DFT results

| Formula | Space group | System | Method | Theoretical direct gap Eg,dir [eV] | Total energy per atom referenced to zero strain [meV/atom] | Average in-plane stress (σxx + σyy)/2 (tensile > 0) [GPa] |
|---|---|---|---|---|---|---|
| MgHgBeS3 | Imm2 | -3% biaxial strain in the (001) plane | HSE06 hybrid DFT | 2.535 | 9.746 | -2.623 |